{"formula": "(101) surface of α-cristobalite SiO2 with 4.9 Q³ silanols/nm²", "case": "band of the Hf-O stretch of OH bonded to Hf (mixed with the bend of OH bonded to Hf; the lower in wavenumber of 2 such; 2 modes per cell) at the reacting site before the step Hf-O-H* + ZrCl4 → Hf-O-ZrCl3* + HCl (earlier: HfCl4 binds at O-H and loses Cl as HCl, then H2O replaces the grafted group's Cl with OH, releasing HCl (three times)), 1.6 nm² cell", "xc": "rev-vdW-DF2", "mean length of the bonds involved in the stretch [Å]": 2.028}
{"formula": "HfB2", "sg": "P6/mmm", "case": "AlB2-type structure, in tension along [2-1-10], other stresses relaxed", "xc": "r²SCAN", "remark": "past the first instability in r2SCAN", "lateral strain ε_lat parallel to [0001] at 27.5% axial extension [%]": -4.7, "lateral strain ε_lat parallel to [0001] at 30% axial extension [%]": -4.8, "lateral strain ε_lat parallel to [0001] at 32.5% axial extension [%]": -4.7}